formula & space group & case & method & remark & m_h* (harmonic average over directions) [m_e] \\
\hline
monoclinic ordered SnS1.5Se0.5 & Pm & 2D form, 3 ML & DFT-LDA & - & 0.501 \\
BiSbTe3 & P2/m & sheet, 2 layers & PBE+D3(BJ) & - & 0.198 \\
orthorhombic BaSrTiSnO6 & Pmmm & - & DFT-LDA & - & 1.087 \\
monoclinic Li3Al2GaS6 & C2 & - & DFT-LDA & - & 0.516 \\
K4IBr2Cl & I4/mmm & - & PBE+D3 & - & 0.852 \\
hexagonal As2Si3O9 & P63/m & 2D form, 2 ML & PBE+D3(BJ) & - & 5.657 \\
cubic TiSiO4 & F-43m & - & PBEsol+U & doubtful & 1.636 \\
monoclinic ordered InSe0.75S0.25 & Cm & - & PBE+D3(BJ) & - & 0.156 \\